Computed values

Calculations on the band of the O-H stretch of weakly hydrogen-bonded OH bonded to Si (3 modes per cell) at the reacting site before the step O-HfBr3* + H2O → O-HfBr2(OH)* + HBr (earlier: HfBr4 binds at O-H and loses Br as HBr) on Q³ α-cristobalite SiO2(101) surface (4.9 SiOH nm⁻²) (simulation cell of 1.6 nm²) with r²SCAN+rVV10 (remark: not checked against measurements) yield an IR intensity per cell with the field normal to the surface of 97 km/mol. With DFT (PBEsol), we obtain for the band of the rock of CH3 bonded to Si (mixed with the antisymmetric Si-C stretch of CH3 bonded to Si; the 2nd highest in wavenumber of 3 such; 2 modes per cell) at the reacting site after the step O-H* + SiMe3(NMe2) → O-SiMe3* + HNMe2 on silicon (111) surface terminated with one OH group per outermost atom (simulation cell of 1.2 nm²) (remark: not checked against measurements; an idealized termination; the product may have lower forms) an IR intensity per cell with the field normal to the surface of 0.2 km/mol.